First-principles data

amorphous InGaZnO4 (cooled at 3 K/ps), Zn atom (bonded to 4 O; 2.92 Å from the defect) at an O vacancy (charge 0; the missing O was bonded to 1 In, 1 Ga and 2 Zn; nearest metals Zn at 1.7 Å, Ga at 1.8 Å, Zn at 2.3 Å, In at 2.4 Å and Zn at 2.9 Å) by HSE06 on r2SCAN geometries (remark: such values missed their lab check; a learned potential made the glass) => quadrupole coupling C_Q of ⁶⁷Zn -21.6 MHz